DFT results

1. defect complex of an oxygen vacancy and an added hydrogen atom near the a-Al2O3/a-SiO2 heterointerface, d_int = 1.2 Å (in a-Al2O3, from interface #2): HSE (remark: one site in one model; shallow levels aren't counted; the passivant doesn't stay bonded at the defect; includes a wider rearrangement of the stack) stable charge state at the a-Al2O3 VBM 3 e, stable charge state at the CBM of amorphous Al2O3 -1 e